r2SCAN+rVV10 run on Ta₂CSeS in P3m1, No. 156 finished: 5d orbital population per Ta atom (occupied states) = 3.8, 2p orbital population per C atom (occupied states) = 3.4, occupied C 2p band centre relative to E_F = -5.11 eV, 4p orbital population per Se atom (occupied states) = 4.3, occupied Se 4p band centre relative to E_F = -3.51 eV, 3p orbital population per S atom (occupied states) = 4.4
r²SCAN run on LaNiRhAl₂ in P4/nmm, No. 129 finished: 4d orbital population per Rh atom (occupied states) = 8.5, occupied Rh 4d band centre relative to E_F = -2.67 eV, 3p orbital population per Al atom (occupied states) = 2.1, occupied Al 3p band centre relative to E_F = -2.75 eV
r2SCAN+rVV10 run on C₁₁H₁₆BrClNOPt in P1̄, No. 2 finished: 2p orbital population per N atom (occupied states) = 3.5, occupied N 2p band center relative to the valence band maximum = -5.86 eV, 1s orbital population per H atom (occupied states) = 0.7, occupied H 1s band center relative to the valence band maximum = -5.43 eV, 5d orbital population per Pt atom (occupied states) = 8.6, occupied Pt 5d band center relative to the valence band maximum = -1.82 eV
r²SCAN run on SrLaAu2 in Fm-3m finished: 5d orbital population per La atom (occupied states) = 2.5, occupied La 5d band centre relative to E_F = -2.25 eV, 4f orbital population per La atom (occupied states) = 0.2, occupied La 4f band centre relative to E_F = -2.27 eV, 5d orbital population per Au atom (occupied states) = 9.7, occupied Au 5d band centre relative to E_F = -4.76 eV